Compound & Space group & Case & Theory & Remark & Result \\
\hline
amorphous SiO2 with 4.1 OH per nm² & - & band of the bend of OH bonded to Hf and Si (one mode per cell) at the reacting site before the step O-H* + O-HfBr3* → (O)2HfBr2* + HBr (earlier: HfBr4 binds at O-H and loses Br as HBr), 1.5 nm² cell & r²SCAN+rVV10 & such values missed their lab check in r2SCAN+rVV10; one small patch, and a learned potential made the glass & harmonic normal-mode frequency 1205 1/cm; harmonic wavenumber after deuteration (H → D) 926 1/cm \\
zinc-blende GaAs & F-43m & Si on As's site next to a vacancy of As, charge +2, Cs symmetry, local vibrational mode: the highest of 3, mainly a stretch of Ga-Si & r2SCAN & - & mode frequency (harmonic) 422 1/cm; harmonic wavenumber for a supercell of 64 lattice sites with single-k-point sampling 424 1/cm; harmonic LVM frequency ω with ³⁰Si instead of ²⁸Si as the defect Si atom 411 1/cm \\
(0001) face of beta-Si3N4 carrying 6.0 NH2 sites and 6.0 NH sites per nm² & - & band of the Si-N stretch of NH2 bonded to Si (3 modes per cell) at the reacting site before the step N-H* + Hf(OMe)4 → N-Hf(OMe)3* + MeOH, 1.5 nm² cell & r²SCAN+rVV10 & such values missed their lab check in r2SCAN+rVV10 & intensity-weighted mean harmonic frequency 835 1/cm; harmonic wavenumber after deuteration (H → D) 792 1/cm \\
hydroxylated α-Al2O3(0001) (15.3 bridging OH/nm²) & - & band of the skeletal bend at C bonded to O and Ru (mixed with the skeletal bend at C bonded to three C and Ru; skeletal bend at Ru bonded to six C and O; the 3rd highest in wavenumber of 3 such; one mode per cell) at the reacting site after the step Ru(dmbd)(CO)3 → Ru(dmbd)(CO)2* + CO (dmbd = 2,3-dimethylbutadiene), 1.4 nm² cell & rev-vdW-DF2 & such values missed their lab check in r2SCAN+rVV10; the product may have lower forms; less sure, as it couples to atoms that were held & harmonic normal-mode frequency 420 1/cm \\
2H-WS2 & - & C-C pair (C_S–C_S), 2H polytype, at the measured lattice, charge 0, D3h symmetry, local vibrational mode: the highest of 5, shared by the defect's C and C, 2-fold degenerate & r2SCAN & - & mode frequency (harmonic) 725 1/cm; ω_harm (reduced displacement set for functional comparison) 727 1/cm; harmonic wavenumber for ¹²C → ¹³C isotopic substitution at both C sites of the defect 698 1/cm \\
baddeleyite-type HfO2 & - & Sc-C pair (Sc_Hf–C_O), charge +1, at a 3-fold site of O, C1 symmetry, local vibrational mode: the only one, mainly a stretch of O-C & PBEsol at r²SCAN's lattice & its lab check passed, but had no case like this; the ground state's spin is unsure & mode frequency (harmonic) 1288 1/cm \\
monoclinic ZrO2 & P21/c & Li on Zr's site, charge -1, C1 symmetry, local vibrational mode: the only one, mainly a stretch of O-O & HSE06 at r²SCAN's lattice & its lab check passed, but had no case like this & mode frequency (harmonic) 951 1/cm \\
Ru(0001) (clean) & - & band of the skeletal bend at C bonded to O, two Ru and W (mixed with the skeletal bend at C bonded to O and W; skeletal bend at W bonded to five C and four Ru; the highest in wavenumber of 3 such; one mode per cell) at the reacting site after the step W(CO)6 → W(CO)5* + CO*, 1.0 nm² cell & r²SCAN+rVV10 & such values missed their lab check in r2SCAN+rVV10; the product may have lower forms & harmonic normal-mode frequency 528 1/cm \\
4H-SiC & - & vacancy-Al pair (Va_C–Al_Si), 4H polytype, charge -2, Cs symmetry, local vibrational mode: the 2nd highest of 3, mostly of atoms other than the defect's Al, in a phonon gap & RPBE at r²SCAN's lattice & its lab check passed, but had no case like this & mode frequency (harmonic) 669 1/cm \\
amorphous InGaZnO4 with 6.9 OH per nm² & - & band of the Ga-O stretch of OH bonded to Ga and W (mixed with the antisymmetric W-F stretch of F bonded to W; Ga-F stretch of F bonded to Ga and W; one mode per cell) at the reacting site before the step O-WF5* + H2O → O-WF4(OH)* + HF (earlier: WF6 binds at O-H and loses F as HF), 1.2 nm² cell & r²SCAN+rVV10 & such values missed their lab check in r2SCAN+rVV10; one small patch, and a learned potential made the glass & harmonic normal-mode frequency 589 1/cm \\
Cu(111) (clean) & - & band of the Mo-O stretch of O bonded to Mo (one mode per cell) at the reacting site after the step MoOCl4 → MoOCl3* + Cl*, 0.9 nm² cell & PBEsol & such values missed their lab check in r2SCAN+rVV10; the product may have lower forms & harmonic normal-mode frequency 988 1/cm \\
wurtzite GaN & P63mc & B on Ga's site next to a vacancy of N, charge +3, Cs symmetry, local vibrational mode: the highest of 9 & PBEsol at r²SCAN's lattice & - & mode frequency (harmonic) 956 1/cm \\
Ir(111) (clean) & - & band of the bend of IrH bonded to 9 Ir (the lower in wavenumber of 2 such; 3 modes per cell) at the reacting site after the step H2 → H* + H* (H2 dissociates at a bond to H), 1.0 nm² cell & rev-vdW-DF2 & such values missed their lab check in r2SCAN+rVV10; the product may have lower forms & intensity-weighted mean harmonic frequency 384 1/cm \\
(2×1)-reconstructed Si(100) surface with each dimer capped by one OH and one H and all OH on the same side of the row & - & band of the symmetric Si-O stretch of O bonded to two Si (mixed with the symmetric Si-C stretch of CH3 bonded to Si; one mode per cell) at the reacting site after the step O-H* + SiMe3(NMe2) → O-SiMe3* + HNMe2, 1.2 nm² cell & r²SCAN+rVV10 & the product may have lower forms & harmonic normal-mode frequency 555 1/cm; harmonic wavenumber after deuteration (H → D) 518 1/cm \\
bare Ge(100), with buckled dimers (p(2×2)) & - & band of the skeletal bend at N bonded to two C and Ge (mixed with the Ge-N stretch of N bonded to two C and Ge; motion of the slab's own bonds; one mode per cell) at the reacting site after the step SiMe3(NMe2) → SiMe3* + NMe2*, 1.3 nm² cell & PBEsol & the product may have lower forms & harmonic normal-mode frequency 323 1/cm \\
cubic InP & F-43m & O-Mg pair (O_P–Mg_In), charge 0, C3v symmetry, local vibrational mode: the 2nd highest of 4, 2-fold degenerate, in a phonon gap & HSE06 at r²SCAN's lattice & its lab check passed, but had no case like this & harmonic wavenumber for a supercell of 64 lattice sites with single-k-point sampling 270 1/cm \\
Mo(110) (clean) & - & band of the symmetric Mo-C stretch of C bonded to three Mo and O (one mode per cell) at the reacting site after the step CoCp(CO)2 → Co(C5H5)(CO)* + CO*, 1.1 nm² cell & PBEsol & such values missed their lab check in r2SCAN+rVV10; the product may have lower forms & harmonic normal-mode frequency 529 1/cm \\
bare Rh(111) & - & band of the umbrella of CH3 bonded to Al (one mode per cell) at the reacting site after the step AlMe3 → AlMe2* + Me*, 1.0 nm² cell & r²SCAN+rVV10 & such values missed their lab check in r2SCAN+rVV10; the product may have lower forms & harmonic normal-mode frequency 1192 1/cm; harmonic wavenumber after deuteration (H → D) 936 1/cm \\
hafnon (HfSiO4) & - & vacancy-P pair (Va_Si–P_Si), charge 0, C1 symmetry, local vibrational mode: the 2nd highest of 2 & RPBE at r²SCAN's lattice & its lab check passed, but had no case like this; may lie within the host's longitudinal optical band & mode frequency (harmonic) 1124 1/cm \\
AlN(10-10) fully covered with Al–NH2 and N–H groups (one adsorbate per top-layer Al or N) & - & band of the N-H stretch of weakly hydrogen-bonded NH bonded to Al and Hf (one mode per cell) at the reacting site after the step N-H* + Hf(NMe2)4 → N-Hf(NMe2)3* + HNMe2, 0.9 nm² cell & rev-vdW-DF2 & the product may have lower forms & harmonic normal-mode frequency 3294 1/cm \\
zinc-blende ZnSe & F-43m & vacancy of Se next to interstitial H, charge -1, C2v symmetry, local vibrational mode: the highest of 3, an asymmetric Zn-H-Zn stretch & HSE06 at r²SCAN's lattice & the cell may be too small; rough, as the stretch pulls hard on its neighbours & harmonic wavenumber for a supercell of 64 lattice sites with single-k-point sampling 1417 1/cm \\